monoclinic WO3 [P21/c, No. 14] by vdW-DF-cx (remark: doubtful: it includes the strain energy of another functional's geometry) -> ΔH_f -2.3 eV atom⁻¹; vs experiment: formation enthalpy -201.45 kcal/mol (298 K, yellow form)
KFeMo2O8 [P-3, No. 147], neutral Fe-on-Mo antisite defect (Fe_Mo), 36-atom cell, μ_i = μ_i(pure element) by SCAN+rVV10 (remark: doubtful: it includes the strain energy of another functional's geometry) -> formation enthalpy 5.6 eV
Li2SiO3 [Cmc21], neutral O vacancy (4-fold site), 36-atom cell, from the pure elements by SevenNet-l3i5 (machine-learned potential) -> formation enthalpy 6.0 eV
Ga2SSeTe [Cm, No. 8], (010) facet, 5.8 Å thick layer by HISS -> ionisation energy 6.7 eV